formula & method & result \\
\hline
(21-30) grain boundary in Ru with interstitial C at site 2 & LDA (CP2K, on a learned potential's structure) & RA product 0.702 fΩ m² \\
boron dopant replacing germanium at film site 5, next to 5 Ti and 3 Ge atoms, in sample 3 of an amorphous Ti$_{0.50}$Ge$_{0.50}$ contact to germanium & r2SCAN (VASP, unrelaxed, k points: 4) & energy change on segregation from the bulk -0.09 eV; ΔSBH for electrons 0.013 eV \\